Simulation summary

r2SCAN+rVV10 predicts that Nb_{Mo} in MoWSSe3 (P-6m2) (1 out of 6) has a calculated widest gap near the Fermi level of 0.360 eV and a calculated gap between filled and empty levels of 0.000 eV.

vdW-DF-cx gives Te_{Se} (5-fold site) in Y2CaSe4 (P2/m) (1 out of 16) (remark: doubtful: it includes the strain energy of another functional's geometry) a substitution energy of 1.0 eV.

HSEsol gives the (10-10) face of Ni3Ti7 (P63mc) (13.5 Å slab) a density of states within about 0.2 eV of the Fermi level of 0.649 states/eV per atom.

DFT-r2SCAN predicts that La substituting for Y (site 1 of 2) in Y3MoC3 (Cmcm) (16.7% La) has a density of states within about 0.4 eV of the Fermi level of 0.375 states/eV per atom.